Simulation summary

amorphous SiO<sub>2</sub> with 4.1 OH/nm², band of the rock of CH3 bonded to N (one mode per cell) at the reacting site after the step O-H* + (O)2Hf(NEtMe)2* → (O)3Hf(NEtMe)* + HNEtMe (earlier: Hf(NEtMe)4 binds at O-H and loses NEtMe as HNEtMe, then the grafted group loses NEtMe as HNEtMe to another O-H), 1.5 nm² surface cell | r2SCAN+rVV10 (remark: not checked against measurements; one small patch, and a learned potential made the glass; the product may have lower forms) | IR intensity per cell from the dynamic dipole normal to the surface: 0.2 km/mol
otherwise H-covered Si(001)-2×1, band of the bend of SiH bonded to three Si (2 modes per cell) beside the reacting site before the step H2O(g) → OH* + H* (at the two atoms of one dimer (bare Si and bare Ge)), 2.4 nm² cell | r2SCAN+rVV10 (remark: not checked against measurements) | IR intensity per cell from the dynamic dipole normal to the surface: 0.2 km/mol